| Compound | Space group | System | Method | Remark | Result | measured |
|---|---|---|---|---|---|---|
| Sb | R-3 | - | DFT (r2SCAN) | - | average DOS within approximately ±0.2 eV of the Fermi level 0.326 states/eV per atom | - |
| ZrSnS2Se2 | - | atomically thin sheet | DFT-LDA | - | average DOS within approximately ±0.2 eV of the Fermi level 0.171 states/eV per atom | - |
| orthorhombic FePtNi6 | Pmm2 | biaxial ε∥ = -1%, (001) plane | TPSS | - | average DOS within approximately ±0.2 eV of the Fermi level 1.237 states/eV per atom; spin polarisation in the vicinity of the Fermi level -71.69 %; largest atomic spin magnetic moment 2.963 Bohr magnetons | - |
| tetragonal TiVCd | I4mm | - | AM05 | - | average DOS within approximately ±0.2 eV of the Fermi level 1.029 states/eV per atom; average Fermi velocity 2.482 10⁵ m/s | - |
| trigonal Pb2SiGe3 | P3m1 | - | revPBE | - | average DOS within approximately ±0.2 eV of the Fermi level 0.157 states/eV per atom | - |
| cubic BaSrNiBiO6 | F-43m | - | DFT (r2SCAN) | doubtful | average DOS within approximately ±0.2 eV of the Fermi level 0.116 states/eV per atom | - |
| orthorhombic TaW2CN2 | Amm2 | - | WC | - | average DOS within approximately ±0.2 eV of the Fermi level 0.330 states/eV per atom | - |
| purple plague (AuAl2) | - | uniaxial [111] strain of -1% | LAK | - | average DOS within approximately ±0.2 eV of the Fermi level 0.294 states/eV per atom; average Fermi velocity 11.21 10⁵ m/s; ΔE vs. the undeformed cell 0.908 meV atom⁻¹; uniaxial stress (+ tensile, − compressive) -1.555 GPa | - |
| Rh | Fm-3m | - | WC | - | average DOS within approximately ±0.2 eV of the Fermi level 1.296 states/eV per atom; average Fermi velocity 6.115 10⁵ m/s; Voigt–Reuss–Hill shear modulus 166.3 GPa; Young's modulus (Voigt–Reuss–Hill average) 418.7 GPa; second-order elastic constant C11 451.7 GPa; second-order elastic constant C12 208.3 GPa | shear modulus = 150 GPa (fcc, 293 K), Young's modulus = 386 GPa (293 K, 99% purity), C11 = 413 GPa (single crystal), C12 = 194 GPa (fcc, 300 K) |
| Hg2SeTe | R-3m | - | DFT (r2SCAN) | - | average DOS within approximately ±0.2 eV of the Fermi level 0.539 states/eV per atom; average Fermi velocity 6.297 10⁵ m/s | - |
| orthorhombic CdIn | Pmmn | biaxial ε∥ = -4.5%, (001) plane | DFT (PBE) | - | average DOS within approximately ±0.2 eV of the Fermi level 0.413 states/eV per atom | - |
| PdO2 | P42/mnm | at 4 GPa | DFT (PBEsol) | - | average DOS within approximately ±0.2 eV of the Fermi level 0.834 states/eV per atom | - |